Crystal  Space group  System  Method  Remark  Result  lab value
barium nickel oxide (Ba3NiO4)  R-3c  -  DD-PBE0  -  calculated largest spacing between adjacent energy levels near the Fermi level 3.329 eV; calculated HOMO-LUMO gap 3.329 eV; max. atomic spin moment ms 1.448 Bohr magnetons  -
Ge3Si  P21/m  under +2% of biaxial strain in the (001) plane ({10-10} on the underlying hexagonal axes)  HSE06 hybrid DFT  -  calculated largest spacing between adjacent energy levels near the Fermi level 0.438 eV; calculated HOMO-LUMO gap 0.438 eV  -
manganese(II) selenide (MnSe)  I-4m2  -  HSE06 hybrid DFT  -  calculated largest spacing between adjacent energy levels near the Fermi level 3.073 eV; calculated HOMO-LUMO gap 3.073 eV; max. atomic spin moment ms 4.398 Bohr magnetons  MnSe (NaCl type, Fm-3m): band gap 2.5 eV
magnesium cobalt chromium sulfide (MgCoCrS4)  Imma  -  HSE06 hybrid DFT  -  calculated largest spacing between adjacent energy levels near the Fermi level 1.855 eV; calculated HOMO-LUMO gap 1.855 eV; max. atomic spin moment ms 2.892 Bohr magnetons  -
double perovskite Rb2NaInF6  -  neutral F self-interstitial, 30-atom simulation cell  HSE06 hybrid DFT  -  calculated largest spacing between adjacent energy levels near the Fermi level 4.126 eV; calculated HOMO-LUMO gap 3.591 eV; total magnetic moment per cell 1 Bohr magnetons; max. atomic spin moment ms 0.489 Bohr magnetons  -
Ag2AlAsS4  P1  neutral He at an interstitial site, 32-atom simulation cell  r2SCAN meta-GGA  -  calculated largest spacing between adjacent energy levels near the Fermi level 1.676 eV; calculated HOMO-LUMO gap 1.676 eV  -
BeAg2SiSe4  I-4  -  M06-SX  -  calculated largest spacing between adjacent energy levels near the Fermi level 2.693 eV; calculated HOMO-LUMO gap 2.693 eV  -
indium aluminum nitride (In2AlN3)  R3  neutral vacant Al site (site 2 of 2), 24-atom simulation cell  TPSSh  doubtful: the run may have ended in a false, metastable or unconverged electronic or spin state  calculated largest spacing between adjacent energy levels near the Fermi level 1.181 eV; calculated HOMO-LUMO gap 0.000 eV; total magnetic moment per cell 0.500 Bohr magnetons; max. atomic spin moment ms 0.107 Bohr magnetons  -
ordered Mg0.25Zn0.75S0.5Se0.5  R3m  neutral vacant S site (next to 4 Zn), 32-atom simulation cell  DFT (PBEsol)  -  calculated largest spacing between adjacent energy levels near the Fermi level 1.604 eV; calculated HOMO-LUMO gap 1.604 eV  -
tin platinum selenide (Sn2PtSe6)  C2/m  -  HSE06 hybrid DFT  -  calculated largest spacing between adjacent energy levels near the Fermi level 1.044 eV; calculated HOMO-LUMO gap 1.044 eV  -
NaBaCoH6  F-43m  Ca substituting for Ba, 1 in 4  HSE06 hybrid DFT  -  calculated largest spacing between adjacent energy levels near the Fermi level 4.382 eV; calculated HOMO-LUMO gap 4.382 eV  -
HgSbTeI  Cm  Al substituting for Hg, 1 in 6  r2SCAN meta-GGA  -  calculated largest spacing between adjacent energy levels near the Fermi level 0.280 eV; calculated HOMO-LUMO gap 0.000 eV  -